First-principles data

Crystal; Symmetry; Method; Result
Mg15Al; P-6m2; r²SCAN; electric field gradient (EFG) Vzz at aluminum nuclei 0.04 ×10²¹ V/m²
W2B; I4/mcm; r²SCAN; "free-carrier plasma energy without interband screening 6.12 eV; minimum principal-axis bare plasma energy ħω_p,min 5.85 eV; total solar absorptance of an opaque surface 41 %; T_vis of a 10 nm film 22 %; width of the hyperbolic frequency range 0.00 eV; average interband ε₂ between 800 and 2500 nm 25"
Ta₃V₂Mo₃; Immm; r²SCAN; "closest V–Mo contact distance 2.55 Å; closest Ta–V contact distance 2.74 Å; closest Ta–Mo contact distance 2.76 Å"
Hf₄AgZn; P4/mmm; r²SCAN; "interband part of Im ε(ω) at a photon energy of 0.5 eV 49; interband part of Im ε(ω) at a photon energy of 0.75 eV 31; interband part of Im ε(ω) at a photon energy of 1 eV 30; interband part of Im ε(ω) at a photon energy of 1.25 eV 24; interband part of Im ε(ω) at a photon energy of 1.5 eV 22; interband part of Im ε(ω) at a photon energy of 2 eV 21"